Simulation summary

With DFT-PBEsol, we obtain for Cd2 Mg1 S3 in No. 164 ((0001) plane strained biaxially by +4.5%, remaining dimensions unchanged) a static permittivity of 48.6.

With DFT-r2SCAN, we obtain for SrCaAu2Ga2 in P-3m1 (+0.75% uniaxial strain along [1-100]) a volume of 23.2 Å³ per atom.

With DFT-HSE06, we obtain for Cs1 Na1 Se1 in No. 187 a lowest optical phonon at the zone centre (negative if imaginary) of 51.40 cm⁻¹.

Calculations on Au1 La1 O2 in No. 166 (biaxially strained by +1% in the (0001) plane) with DFT-r2SCAN yield an energy relative to the unstrained cell of 1.903 meV/atom and a mean in-plane stress, positive in tension of 1.553 GPa.